Simulation summary

N2O adsorbed on an α-cristobalite SiO2(101) slab carrying 4.9 F per nm², intact molecule, surface coverage 0.61 nm^-2 by ωB97M-V//r²SCAN+rVV10 (remark: not checked against measurements) → Ead (negative values indicate attraction to the surface) -0.24 eV
Si3H8 adsorbed on Si-terminated C54-TiSi2(111) precovered with 3.9 (Cp) per nm², in-plane cell area 1.82 nm² by optB88-vdW//rev-vdW-DF2 (remark: the same calculation in rev-vdW-DF2 missed its lab check on clean surfaces; it may split as it lands; the layer has a lower arrangement that the search missed) → adsorption energy, with more negative values meaning stronger binding -0.63 eV